Simulation summary

## missing O atom at the (010) 180° domain wall of ferroelectric orthorhombic Hf0.5Zr0.5O2 (space group Pca2₁), with the tetragonal pattern reversed and the polar layers in register, which is locally Pbca, cations ordered in planes that alternate along c, charge +2, defect at (0.25, 0.25, 0.25) of the non-polar parent's cell, 4-fold O site, one defect per 53 Å² of wall, wall moving with oxygen crossing the cation plane
r2SCAN+rVV10 results
remark: not checked against measurements
domain-wall propagation barrier in the absence of the defect, at equal wall area: 0.743 eV

## H-doped (11-22)[1-100] symmetric tilt grain boundary in hcp Ru, interstitial, 1.06 solute atoms per nm²
PBEsol + Landauer transport results
remark: the same calculation in r2SCAN missed its lab check on pure metals' clean boundaries; may not be converged
impurity-induced excess boundary resistance (resistance × area): 0.002 fΩ m²
area-normalized resistance: 0.395 fΩ m²
electron reflection coefficient R (mean): 39.8 %
Landauer conductance per unit area: 1.006 ×10¹⁵ S/m²

## crystalline GaF3 [R-3c], etch reaction GaF3(s) + HI(g) → GaF2I(g) + HF(g)
r2SCAN+rVV10 results
overall reaction energy per atom removed: 2.28 eV

## free-standing (001) slab of antipolar orthorhombic (Pbca) HfO2 with 6 cation layers, indexed on a 10.0 × 5.2 × 5.0 Å cell, with 2 × (O replaced by NH) on each face per 52 Å² cell
r2SCAN+rVV10 results
remark: not checked against measurements
surface stress fxx (x along the 5.21 Å cell edge, tensile > 0): -2.15 N/m
surface stress ⊥ 5.21 Å cell edge (+ tensile, − compressive): 0.93 N/m
absolute shear surface stress along the 5.21 Å lattice vector: 0.30 N/m

## α-aluminum oxide [R-3c], arsenic-on-aluminum substitution, charge -3, spin 1/2, about C1 symmetry, nucleus: O with 3 Al at 1.81 to 1.85 Å and 1 As at 1.99 Å, 1.99 Å from the atom with the most spin
PBEsol on HSE06 geometries results
remark: this charge is never the stable one
isotropic ¹⁷O hyperfine constant A_iso: -47.9 MHz
anisotropic part b of the ¹⁷O hyperfine interaction (A∥ = a_iso + 2b): -10.1 MHz
¹⁷O quadrupole coupling constant: -1.41 MHz
atomic spin population (Voronoi partitioning): 0.072 electrons

## aqueous cleavage of the Si-Si bond of SiH(OH)-SiH2 in the ring SiH(OH)(SiH2)3 (a cluster model of amorphous silicon) by F⁻, 3 further explicit waters, etchant at 1 mol/L, associative path
LC-ωPBE-D3(BJ)/SMD//B3LYP-D4 results
remark: this method missed its lab check; in ωB97M-V/SMD it lies below a neighboring minimum, so is no barrier from that side
ΔG‡ of TS2 (Si–Si scission, 25 °C) measured from the separated reactants: 34.8 kJ/mol

## the gas-phase reaction AlH2(NHMe) → AlH + MeNH2
r2SCAN-D4//PBE0-D3(BJ) results
remark: not checked against measurements
reaction enthalpy ΔHr at T = 298 K: 236.5 kJ/mol

## solid Zr2(NMe2)8, molecular crystal, space group C2/c, 2 formula units per primitive cell, hypothetical packing copied from the Hf analogue
PBE0-D4//rev-vdW-DF2 results
remark: the same calculation in rev-vdW-DF2 missed its lab check on differences between like compounds; melting and decomposition are ignored; this method overstates metal-organics' vapor pressures, on average over tenfold; a very soft mode may overstate the entropy and pressure
log10 of the vapor pressure in Pa at -25 °C: 4.7
log10 of the vapor pressure in Pa at 25 °C: 7.3
log10 of the vapor pressure in Pa at 75 °C: 9.2
subl. temp. (VP = 1 mmHg): 213 K